Computed values

* Mg2SrH6 (space group P4/mmm, No. 123), at 12 GPa: HSE06 (remark: without LO-TO splitting) highest-frequency Γ mode without LO–TO splitting 2247 cm⁻¹
* ErBa2PO6 (space group Fm-3m, No. 225), uniaxially strained by +1.6% along [110]: PBEsol theoretical Eg 0.4 eV
* Ca6SnO8 (space group Fm-3m), at 1.5 GPa: r2SCAN softest optical mode frequency at q = 0 (negative if unstable) 133.0 cm⁻¹, average κL at 300 K 10.50 W/(m·K), average κL at 300 K (isotopically pure) 10.67 W/(m·K)
* Zn2Ba4As3P (space group Cm, No. 8): r2SCAN (remark: doubtful) hole effective mass (harmonic mean over directions) 0.482 m0
* Re3SnGe2 (space group P6/mmm), on the lattice of Mn3SnGe2: HSE12s (remark: doubtful: it relaxed to a cell whose proportions differ from the given one's by over 8%) softest optical mode frequency at q = 0 (negative if unstable) -130.2 cm⁻¹
* CsKRb2Te2 (space group P-3m1): PBEsol incompressibility 14 GPa
* Pd2SrGeP (space group I4mm, No. 107): PBEsol cell volume per atom 18 Å^3/atom
* RuAuF6 (space group R-3): vdW-DF-C09 (remark: not the ground state) net magnetization 0.4 μB per atom
* Cr2VTi3N6 (space group C2/m, No. 12): LDA (remark: doubtful: it includes the strain energy of another functional's geometry) formation energy per atom -1.5 eV atom⁻¹
* Al6P5As (space group C222, No. 21), uniaxially strained by +0.8% along [010]: r2SCAN cell volume per atom 21 Å^3/atom
* HfZnN2 (space group I-42d, No. 122): MACE-MPA-0+D3(BJ) (machine-learned potential) formation energy per atom -1.0 eV atom⁻¹
* YLuCo2C2 (space group Fmmm): r2SCAN average distance from Lu to its 4 nearest neighbors 2.455 angstrom